Computed values

Sc(Me-amd)2 adsorbed on Al/Sc-terminated Al3Sc(111), Me-amd: N,N'-dimethylacetamidinate by rev-vdW-DF2 -> minimum adsorbate–surface Sc–Al distance 2.90 Å, shortest bond between an Sc atom of the adsorbate and an Sc atom of the surface 3.46 Å, minimum adsorbate–surface N–Sc distance 2.32 Å, longest Sc-N bond length in the adsorbate 2.34 Å, longest C-N bond length in the adsorbate 1.48 Å, longest Sc-C bond length in the adsorbate 2.65 Å